Calculated properties

With rev-vdW-DF2, we obtain for Pt(CO)₂(ads) → Pt(CO)(ads) + CO(ads) on PtSi(011) with Si termination, axes b < a < c (remark: this method puts whole depositions too far uphill) an energy of reaction with all species adsorbed separately of 0.31 eV.
Calculations on the reaction SiCl2(g) → SiCl2* (addition to dangling bonds; the Si atom bridges the two sites) at two neighbouring rebonded atoms at a step's foot (bare Si and bare Si) on 2×1-reconstructed Si(001) with rebonded SB steps, otherwise H-terminated (4.73 nm² cell) with rev-vdW-DF2//r2SCAN+rVV10 (remark: not checked against measurements) yield a product energy referenced to the separated reactants of -3.06 eV.
Calculations on the surface reaction CpH(ads) → Cp(ads) + H(ads) on IrAl(110) with Al/Ir termination with RPBE//rev-vdW-DF2 (remark: not checked against measurements) yield an energy of reaction with all species adsorbed separately of 0.18 eV.
Calculations on CH₂NH₂(ads) → CH₂NH(ads) + H(ads) on the Cu(111) surface with RPBE//rev-vdW-DF2 (remark: not checked against measurements) yield an energy of reaction with all species adsorbed separately of 0.01 eV.
With rev-vdW-DF2 on r2SCAN+rVV10 geometries, we obtain for the reaction Si-Si + HF → Si-F + H-Si of one molecule with one Si-Si bond in hydrogenated amorphous silicon-carbon alloy (a-SiC:H) with 42 at.% H (model composition Si₄₀C₄₄H₆₀) (lowest found in a search over such bonds) (remark: the same calculation in r2SCAN+rVV10 missed its lab check on reaction energies; the glass is a bond-switching model) a product-state energy with the free molecule plus empty glass as the zero of energy (negative = more stable) of -1.85 eV.
Calculations on BHF₂(ads) → BF₂(ads) + H(ads) on the Mo(321) surface with optB88-vdW//rev-vdW-DF2 (remark: not checked against measurements) yield an energy of reaction with all species adsorbed separately of -0.17 eV.
Calculations on the reaction SiH3CH3* → SiH2CH3* + H* on Si-terminated tetragonal MoSi2(112) with r2SCAN+rVV10//rev-vdW-DF2 (remark: not checked against measurements) yield an energy of reaction with all species adsorbed separately of -1.24 eV.
Calculations on the reaction HMe-amd* → Me-amd* + H* on Al/Co-terminated CoAl(110) (HMe-amd: N,N'-dimethylacetamidine, Me-amd: N,N'-dimethylacetamidinate) with optB88-vdW//rev-vdW-DF2 (remark: not checked against measurements) yield an energy of reaction with all species adsorbed separately of -0.62 eV.
With RPBE//rev-vdW-DF2, we obtain for the elementary step CH₃N* → CH₃* + N* at the Ni/Si-terminated (111) surface of NiSi (remark: not checked against measurements) an energy of reaction with all species adsorbed separately of -0.49 eV.
Calculations on the reaction Al(hfac)Cl2* → AlCl2* + hfac* on Al-terminated θ-CuAl2(001) (hfac: hexafluoroacetylacetonate) with r2SCAN+rVV10//rev-vdW-DF2 (remark: this method puts whole depositions too far uphill; the surface itself rearranges) yield an energy of reaction with all species adsorbed separately of 0.07 eV.
Calculations on the reaction [C4H4N]* + MoCl5 → Cl* + [C4H4N]MoCl4 at a full inhibitor layer of pyrrole (bound by pyrrole + OH* → C4H4N* + H2O; 2.7 per nm²), less one molecule per cell, on amorphous Al₂O₃ with 7.2 OH/nm² (1.11 nm² cell) with r2SCAN+rVV10 (remark: not checked against measurements; one patch of a glass that a learned potential made; the slab has a lower form) yield a net reaction energy with reactants and products at infinite separation of -0.19 eV.
With r2SCAN+rVV10//rev-vdW-DF2, we obtain for the reaction ring-C6* → chain-C6* on Si-terminated Mo3Si(110) (chain-C6: a chain of bare carbon atoms, ring-C6: a ring of bare carbon atoms) (remark: not checked against measurements) an energy of reaction with all species adsorbed separately of -1.03 eV.
With r2SCAN+rVV10//rev-vdW-DF2, we obtain for the reaction TiCpCl3* + H* → TiCpCl2* + HCl* on Al-terminated Al3Ti(110) (remark: this method puts whole depositions too far uphill; may include the slab's own magnetism) an energy of reaction with all species adsorbed separately of 0.54 eV.
With rev-vdW-DF2, we obtain for the reaction HN(CH3)2* → CH3NHCH2* + H* on Ir(111) (remark: not checked against measurements) an energy of reaction with all species adsorbed separately of -0.26 eV.
With rev-vdW-DF2//r2SCAN+rVV10, we obtain for the reaction H* + H* → H2(g) (recombinative desorption) at the two atoms of one dimer (Si-H and Si-H) on otherwise clean Si₀.₇₅Ge₀.₂₅(001)-(2×1) coherently strained to Si (−1.0% strain) (2.36 nm² cell) (remark: not checked against measurements; one random arrangement of the alloy) a ΔE to the non-interacting products (reaction energy) of 1.74 eV, a reaction energy to the adsorbed products, before desorption of 1.67 eV and an energy required to desorb the gaseous product of 0.06 eV.
With rev-vdW-DF2, we obtain for the surface reaction CHNH* → HCN* + H* on the Si-terminated IrSi(011) surface (axes b < a < c) (remark: not checked against measurements) an energy of reaction with all species adsorbed separately of 0.70 eV.
With rev-vdW-DF2, we obtain for splitting of chemisorbed SiHI into adsorbed SiH and an iodine adatom on Si-terminated NbSi₂(10-12) (remark: not checked against measurements) an energy of reaction with all species adsorbed separately of -0.71 eV.
With optB88-vdW//rev-vdW-DF2, we obtain for the reaction BHN(C(CH3)(NCH3))(CH3)* → BN(C(CH3)(NCH3))(CH3)* + H* on Rh(111) (remark: not checked against measurements) an energy of reaction with all species adsorbed separately of -0.49 eV.
Calculations on the reaction Rh(CH3C(O)CC(CH3)O)(acac)2* → Rh(acac)2* + CH3C(O)CC(CH3)O* on Al/Rh-terminated RhAl(110) (acac: acetylacetonate) with r2SCAN+rVV10//rev-vdW-DF2 (remark: this method puts whole depositions too far uphill; the surface itself rearranges; close to its periodic image, so may depend on the cell's size) yield an energy of reaction with all species adsorbed separately of -0.44 eV.
With r2SCAN+rVV10//rev-vdW-DF2, we obtain for SiF₂* -> SiF* + F* on RhSi(011) with the MnP structure, Si-terminated, in the b < a < c setting (remark: not checked against measurements) an energy of reaction with all species adsorbed separately of 0.19 eV.
With HSE06-D3(BJ)//r2SCAN+rVV10, we obtain for the reaction O-H* + Ru(acac)2(CO)2 → O-Ru(acac)(CO)2* + Hacac (Ru(acac)2(CO)2 = bis(acetylacetonato)dicarbonylruthenium) on amorphous SiO₂ with 4.1 OH/nm² (1.45 nm² cell) (remark: not checked against measurements; one patch of a glass that a learned potential made; the slab has a lower form) a ΔE_rxn (separated reactants → adsorbed products) of -0.98 eV, a net reaction energy with reactants and products at infinite separation of 0.84 eV, an overall reaction energy, separated reactants to separated products (annealed surface) of 0.49 eV and an energy of desorption of the volatile product of 1.82 eV.
Calculations on the reaction N-H* + MoCl5 → N-MoCl4* + HCl at a full inhibitor layer of acetic acid (bound by AcOH + NH2* → C2H3O2* + NH3; 4.3 per nm²) on NH₂/NH-terminated amorphous Si₃N₄ (4.3 NH₂/nm², 4.3 NH/nm²) (1.16 nm² cell) with optB88-vdW//r2SCAN+rVV10 (remark: not checked against measurements; its edge-sharing tetrahedra may be unusually reactive; one patch of a glass that a learned potential made; the slab has a lower form) yield a net reaction energy with reactants and products at infinite separation of -0.30 eV.
Calculations on the reaction MoOCl4 → MoOCl3* + Cl* on bare TiN(100) (1.16 nm² cell) with RPBE//r2SCAN+rVV10 (remark: not checked against measurements; other bonds change too) yield a ΔE_rxn (separated reactants → adsorbed products) of -3.50 eV.
With optB88-vdW//rev-vdW-DF2, we obtain for the reaction Ru(PF3)* → Ru* + PF3* on Ru(0001) precovered with 5.9 CO per nm² (1.02 nm² cell) (remark: this method puts whole depositions too far uphill) an energy of reaction with all species adsorbed separately of -0.16 eV.
Calculations on the Al(CH₃)₂Cl* + TiF₄* ⟶ Al(CH₃)₂ClF* + TiF₃* step at the Al-terminated γ-TiAl (110) slab with rev-vdW-DF2 (remark: this method puts whole depositions too far uphill) yield an energy of reaction with all species adsorbed separately of 0.47 eV.
Calculations on CH₂OH(ads) → HCHO(ads) + H(ads) on the Pt(111) surface with optB88-vdW//rev-vdW-DF2 (remark: not checked against measurements) yield an energy of reaction with all species adsorbed separately of 0.46 eV.
With r2SCAN+rVV10, we obtain for the reaction [C4H9O]* + Ru(tmm)(CO)3 → [C4H9O]Ru(tmm)(CO)2* + CO (Ru(tmm)(CO)3 = tricarbonyl(trimethylenemethane)ruthenium) at a full inhibitor layer of butanal (bound by butanal + H* → C4H9O*; 3.0 per nm²) on hydroxylated monoclinic ZrO2(-111), with 4.5 bridging OH per nm² (1.33 nm² cell) (remark: not checked against measurements; the separated products may be too high) a net reaction energy with reactants and products at infinite separation of 1.41 eV.
With rev-vdW-DF2 on r2SCAN+rVV10 geometries, we obtain for the reaction Al-O + NH3 → Al-NH2 + H-O of one molecule with one Al-O bond in HfAl₂O₅ in non-crystalline form (lowest found in a search over such bonds) (remark: the same calculation in r2SCAN+rVV10 missed its lab check on reaction energies; a learned potential made the glass; the search is unsure in glasses with a metal; includes a lasting rearrangement of the glass) a product-state energy with the free molecule plus empty glass as the zero of energy (negative = more stable) of 0.19 eV.
Calculations on the reaction CH3CH2CH* → CH3CH2C* + H* on N-terminated ε-TaN(10-11) with RPBE//rev-vdW-DF2 (remark: not checked against measurements) yield an energy of reaction with all species adsorbed separately of -0.61 eV.
With rev-vdW-DF2, we obtain for the reaction Ta(N(CH3)2)5* → Ta(CH3NCH2)(N(CH3)2)4* + H* on Al-terminated Al3Ta(110) (remark: this method puts whole depositions too far uphill) an energy of reaction with all species adsorbed separately of 0.01 eV.
With optB88-vdW//rev-vdW-DF2, we obtain for the reaction of adsorbed HCl with adsorbed O to give adsorbed OH and adsorbed Cl on the Si-terminated (111) surface of CoSi₂ (remark: not checked against measurements) an energy of reaction with all species adsorbed separately of -1.23 eV.
Calculations on *CH₃CH₂CH₂CH₂ → *CH₃CH₂CH₂CH + *H on t-WSi₂(112) (tetragonal phase, Si-terminated) with r2SCAN+rVV10//rev-vdW-DF2 (remark: not checked against measurements) yield an energy of reaction with all species adsorbed separately of 0.36 eV.